First-principles data

harmonic transition-state theory on r2SCAN+rVV10//rev-vdW-DF2 predicts that the reaction Si₂Cl₆* → 2 SiCl₃* on Si-terminated NbSi₂(101̄2) precovered with 6.5 CH₃ per nm² (1.53 nm² cell) (remark: the same calculation in rev-vdW-DF2 missed its lab check on clean surfaces' barriers; the surface itself rearranges; the layer rearranges into a higher form than its reference, and a lower one may exist; may include a further rebuilding of the surface; may be too fast, as any rise to the separated fragments isn't counted; further bonds break past the saddle) has a log10(k1/s⁻¹), forward step, T = 200 °C of -10.5, a log10(k1/s⁻¹), forward step, T = 300 °C of -6.5 and a log10(k1/s⁻¹), forward step, T = 400 °C of -3.7. transition-state theory with Eckart tunneling on PBE0-D3(BJ)//ωB97X-D3(BJ) gives the protonolysis reaction CoCl₂(g) + HCOOH(g) → Co(HCOO)Cl(g) + HCl(g) (remark: the same calculation in ωB97M-V missed its lab check on rates; overstated, as the saddle lies below the reactants) a base-10 logarithm of the limiting high-pressure rate constant k∞ in cm³ molecule⁻¹ s⁻¹ at 100 °C of -10.8, a base-10 logarithm of the limiting high-pressure rate constant k∞ in cm³ molecule⁻¹ s⁻¹ at 200 °C of -11.0, a base-10 logarithm of the limiting high-pressure rate constant k∞ in cm³ molecule⁻¹ s⁻¹ at 300 °C of -11.3 and a base-10 logarithm of the limiting high-pressure rate constant k∞ in cm³ molecule⁻¹ s⁻¹ at 400 °C of -11.5.